compound	case	functional	result
transition state for the gas-phase protolysis reaction NbF3I2 + HI → NbF2I3 + HF	via the spin-singlet route	ωB97X-D3(BJ)	r(Nb–F) for the bond being broken 2.06 Å; Mayer bond index of the breaking Nb···F bond 0.54; r(H–I) for the bond being broken 1.79 Å; Mayer bond index of the breaking H···I bond 0.62; length of the forming Nb–I bond 2.96 Å; Nb–I Mayer bond order (forming bond) 0.60
gas-phase ligand-exchange reaction Nb(CH3)2F3 + Al(CH3)3 → Nb(CH3)3F2 + Al(CH3)2F	-	ωB97X-D3(BJ)	internuclear separation of the reacting Nb–F bond in the first reactant 1.88 Å; Mayer bond order (MBO) of the reactive Nb–F bond in the first reactant 0.96; Hirshfeld partial charge on the Nb atom of the first reactant 0.98 e; length of the reacting Al–C bond in the second reactant 1.96 Å; Mayer bond order in reactant 2 of the Al–C bond involved in the reaction 1.05; Hirshfeld charge on Al in the second reactant 0.59 e